1. InMg6LiS8 in Fm-3m, #225: the study of doping limits (r2SCAN, against HSE06's band edges) lowest Fermi level attainable by p-type doping, referenced to the VBM 1.07 eV, n-type dopability limit below the conduction-band minimum (CBM) 0.73 eV, lower of the n-type and p-type doping limits 0.73 eV
2. AgMgCdAlTe4 in I-4: the study of doping limits (r2SCAN, against HSE06's band edges) lowest Fermi level attainable by p-type doping, referenced to the VBM 0.51 eV, n-type dopability limit below the conduction-band minimum (CBM) 0.56 eV, lower of the n-type and p-type doping limits 0.51 eV
3. inverse perovskite Ba3GeO in Pnma, #62: the study of doping limits (r2SCAN, against HSE06's band edges) lowest Fermi level attainable by p-type doping, referenced to the VBM -0.38 eV
4. ZnCdGe2O6 in C2/c, #15: the study of doping limits (r2SCAN, against HSE06's band edges) lowest Fermi level attainable by p-type doping, referenced to the VBM 1.75 eV, n-type dopability limit below the conduction-band minimum (CBM) -0.80 eV
5. MgCs6Ge8 in Pa-3, #205: the study of doping limits (r2SCAN, against HSE06's band edges) lowest Fermi level attainable by p-type doping, referenced to the VBM 0.91 eV, n-type dopability limit below the conduction-band minimum (CBM) 0.12 eV, lower of the n-type and p-type doping limits 0.12 eV
6. HfTiSe3S in Pm: the study of doping limits (r2SCAN+rVV10, against HSE06's band edges) lowest Fermi level attainable by p-type doping, referenced to the VBM -0.10 eV, n-type dopability limit below the conduction-band minimum (CBM) -0.52 eV
7. ZnP2 in Pna2_1, #33: the study of doping limits (r2SCAN+rVV10, against HSE06's band edges) lowest Fermi level attainable by p-type doping, referenced to the VBM -0.27 eV, n-type dopability limit below the conduction-band minimum (CBM) -0.41 eV, larger of the n-type and p-type doping limits -0.27 eV
8. MgLi2GeSe4 in P2_1, #4: the study of doping limits (r2SCAN+rVV10, against HSE06's band edges) lowest Fermi level attainable by p-type doping, referenced to the VBM 0.92 eV, n-type dopability limit below the conduction-band minimum (CBM) 1.41 eV, lower of the n-type and p-type doping limits 0.92 eV
9. LaZnPO in P4/nmm: the study of doping limits (r2SCAN+rVV10, against HSE06's band edges) lowest Fermi level attainable by p-type doping, referenced to the VBM 0.06 eV, n-type dopability limit below the conduction-band minimum (CBM) 0.00 eV
10. Ga5Li6N7 in R3m, #160: the study of doping limits (r2SCAN, against HSE06's band edges) lowest Fermi level attainable by p-type doping, referenced to the VBM 0.80 eV, n-type dopability limit below the conduction-band minimum (CBM) 0.45 eV, lower of the n-type and p-type doping limits 0.45 eV
11. KSiTe in Fm-3, #202: the study of doping limits (r2SCAN+rVV10, against HSE06's band edges) lowest Fermi level attainable by p-type doping, referenced to the VBM 0.51 eV, n-type dopability limit below the conduction-band minimum (CBM) -0.75 eV, lower of the n-type and p-type doping limits -0.75 eV
12. ScAl3C3 in R3m: the study of doping limits (r2SCAN, against HSE06's band edges) lowest Fermi level attainable by p-type doping, referenced to the VBM 0.03 eV, n-type dopability limit below the conduction-band minimum (CBM) -0.93 eV
13. TiBa2O4 in I4/mmm, #139: the study of doping limits (r2SCAN+rVV10, against HSE06's band edges) lowest Fermi level attainable by p-type doping, referenced to the VBM 0.73 eV, n-type dopability limit below the conduction-band minimum (CBM) -1.29 eV
14. ordered Ge0.125Si0.875 in P6_3mc, #186: the study of doping limits (r2SCAN+rVV10, against HSE06's band edges) lowest Fermi level attainable by p-type doping, referenced to the VBM -1.53 eV, n-type dopability limit below the conduction-band minimum (CBM) -1.20 eV
15. InS in P63/mmc: the study of doping limits (r2SCAN+rVV10, against HSE06's band edges) lowest Fermi level attainable by p-type doping, referenced to the VBM 0.11 eV, n-type dopability limit below the conduction-band minimum (CBM) -0.85 eV
16. Be2GeSiP4 in I-42m, #121: the study of doping limits (r2SCAN, against HSE06's band edges) lowest Fermi level attainable by p-type doping, referenced to the VBM -0.04 eV, n-type dopability limit below the conduction-band minimum (CBM) -0.66 eV